DFT results

HSE06-D3(BJ)//r2SCAN+rVV10 run on Si(100)-(2×1), with one H on each dimer atom, etch step (*Si)2(*SiH)SiH + H2O2(g) → (*Si)2SiH(OH) + *SiH(OH) (H2O2 breaking the Si-Si dimer bond; biaxially strained by +2%), 1.23 nm² cell (remark: its k-points omit Γ, so the gap may be too wide) finished: computed thin-slab bandgap (before the etch step, surface states included) = 2.08 eV, slab valence band maximum (VBM) including surface states, relative to vacuum, before reaction = -5.68 eV, slab conduction band minimum (CBM) including surface states, relative to vacuum, before reaction = -3.60 eV, computed electronic band gap of the thin slab model at the end of the step, including surface states, with any evolved gas removed = 2.08 eV, vacuum-referenced energy of the slab's highest occupied state after reaction and desorption of any volatile product = -5.58 eV, slab LUMO energy vs. vacuum after reaction, with any gas-phase product removed = -3.51 eV
HSE06-D3(BJ)//r2SCAN+rVV10 run on a-SiO2 with 4.1 surface OH sites per nm², etch step (*O)2SiCl2 + HCl(g) + H2O(g) → (*O)SiCl3 + *OH + H2O(g) (HCl breaking the Si-O back bond, with H2O as the proton's relay; once the site has reacted with 1 HCl), reacting Si: initial d(Si-O) = 1.60, 1.61 Å, d(Si-Cl) = 2.02, 2.04 Å, 1.61 Å bond broken, 1.45 nm² supercell (remark: one patch of a glass that a learned potential made; one site of one small amorphous model; the surface is metastable, as it has a lower form) finished: computed thin-slab bandgap (before the etch step, surface states included) = 7.42 eV, slab valence band maximum (VBM) including surface states, relative to vacuum, before reaction = -8.91 eV, slab conduction band minimum (CBM) including surface states, relative to vacuum, before reaction = -1.50 eV, computed electronic band gap of the thin slab model at the end of the step, including surface states, with any evolved gas removed = 7.48 eV, vacuum-referenced energy of the slab's highest occupied state after reaction and desorption of any volatile product = -9.02 eV, slab LUMO energy vs. vacuum after reaction, with any gas-phase product removed = -1.54 eV